{"compound": "La4YMg3", "space_group": "#123", "method": "r2SCAN", "number of electrons in occupied 5d states per La atom": 2.7, "band center ε_5d − EF of occupied La states [eV]": -1.05, "number of electrons in occupied 4f states per La atom": 0.1, "band center ε_4f − EF of occupied La states [eV]": -0.61, "number of electrons in occupied 4d states per Y atom": 1.8, "band center ε_4d − EF of occupied Y states [eV]": -0.80}
{"compound": "Ba2Au", "space_group": "#12", "method": "r2SCAN+rVV10", "number of electrons in occupied 5p states per Ba atom": 6.0, "band center ε_5p − EF of occupied Ba states [eV]": -14.44, "number of electrons in occupied 5d states per Au atom": 9.8, "band center ε_5d − EF of occupied Au states [eV]": -4.70}
{"compound": "C3H11Br3InNSi", "space_group": "#14", "method": "r2SCAN+rVV10", "number of electrons in occupied 5p states per In atom": 0.9, "indium 5p band centre (filled states only, valence band top at zero) [eV]": -1.93, "number of electrons in occupied 3p states per Si atom": 1.7, "silicon 3p band centre (filled states only, valence band top at zero) [eV]": -3.89, "number of electrons in occupied 2p states per C atom": 3.7, "carbon 2p band centre (filled states only, valence band top at zero) [eV]": -2.85}
{"compound": "Tl3SrNi2F9", "space_group": "#164", "method": "r2SCAN+U", "number of electrons in occupied 6s states per Tl atom": 1.9, "thallium 6s band centre (filled states only, valence band top at zero) [eV]": -2.17, "number of electrons in occupied 6p states per Tl atom": 0.5, "thallium 6p band centre (filled states only, valence band top at zero) [eV]": -3.01, "number of electrons in occupied 3d states per Ni atom": 8.1, "nickel 3d band centre (filled states only, valence band top at zero) [eV]": -1.91}
{"compound": "Cu2ZnSiTe2Se2", "space_group": "#42", "method": "r2SCAN", "number of electrons in occupied 3d states per Cu atom": 9.8, "copper 3d band centre (filled states only, valence band top at zero) [eV]": -2.29, "number of electrons in occupied 3d states per Zn atom": 10, "zinc 3d band centre (filled states only, valence band top at zero) [eV]": -7.72, "number of electrons in occupied 3p states per Si atom": 2.4, "number of electrons in occupied 5s states per Te atom": 1.8}
{"compound": "Ba2In3Ga4Sn", "space_group": "#115", "method": "r2SCAN", "number of electrons in occupied 5p states per Sn atom": 2.6, "band center ε_5p − EF of occupied Sn states [eV]": -3.24}
{"compound": "Y2NiPtSi4", "space_group": "Amm2", "method": "r2SCAN", "number of electrons in occupied 4d states per Y atom": 2.2, "band center ε_4d − EF of occupied Y states [eV]": -2.90, "number of electrons in occupied 3d states per Ni atom": 8.9, "band center ε_3d − EF of occupied Ni states [eV]": -2.72, "number of electrons in occupied 5d states per Pt atom": 8.9, "band center ε_5d − EF of occupied Pt states [eV]": -4.85}
{"compound": "V2Pd9In", "space_group": "#123", "method": "r2SCAN", "number of electrons in occupied 3d states per V atom": 3.6, "band center ε_3d − EF of occupied V states [eV]": -2.02, "number of electrons in occupied 4d states per Pd atom": 9.3, "band center ε_4d − EF of occupied Pd states [eV]": -2.96, "number of electrons in occupied 5s states per In atom": 1.2, "band center ε_5s − EF of occupied In states [eV]": -5.87}